compound	space group	functional	result
Hg2Nb3TeS6	P-62m	r²SCAN	ρ_calc 6.67 g/cc; E_hull (compound itself excluded from the hull) 36 meV per atom; cohesive energy E_c 4.26 eV atom⁻¹; electronic DOS g(E_F) 0.49 per eV per atom
GdPaO4	R-3m, No. 166	GGA-PBE	average volume per atom 13.4 Å³ per atom